Simulation summary

| Formula | System | Method | Single-atom (Einstein) wavenumber (stiffest axis, with all other atoms held) [cm-1] | Single-atom (Einstein) wavenumber (middle axis, with all other atoms held) [cm-1] | Single-atom (Einstein) wavenumber (softest axis, with all other atoms held) [cm-1] |
|---|---|---|---|---|---|
| 3C-carborundum | P–vacancy complex (PSi–VSi), 3C polytype, charge -1, Cs symmetry, atom: the defect's P, with 4 C as neighbours | r2SCAN | 580 | 502 | 475 |
| cubic zinc telluride | Al–Al complex (AlZn–AlZn), charge 0, Cs symmetry, atom: the other of the defect's two Al, with 1 Al and 3 Te as neighbours | r2SCAN | 320 | 281 | 173 |